Simulation summary

Sr6AuZn [I4/mmm]; DFT-r2SCAN; field gradient Vzz (Zn) -0.29 ×10²¹ V/m²; field gradient's asymmetry (Zn) 0.00; quadrupole coupling size (Zn) 0.860 MHz; highest NQR line (Zn) 0.258 MHz
CoGa2Al [Cmcm]; DFT-r2SCAN; field gradient Vzz (Co) 5.88 ×10²¹ V/m²; field gradient's asymmetry (Co) 0.03; quadrupole coupling size (Co) 59.7 MHz; highest NQR line (Co) 12.8 MHz; field gradient Vzz (Ga) -4.86 ×10²¹ V/m²; field gradient's asymmetry (Ga) 0.39